First-principles data

When (CH3)2NNH2 on the (0001) surface of ruthenium precovered with 2.9 PF3 species per nm² (1.02 nm² cell) is calculated with rev-vdW-DF2, the shortest bond from adsorbate N to surface Ru is 2.20 Å, the C-N bond length within the adsorbate is 1.48 Å and the N-N bond length within the adsorbate is 1.49 Å.